According to r²SCAN, RhRb2H5 (P4/mmm) has a volume per atom of 17.3 Å³/atom. According to r²SCAN+rVV10, NiTiK2H6 (P-3m1) has a volume per atom of 14.1 Å³/atom.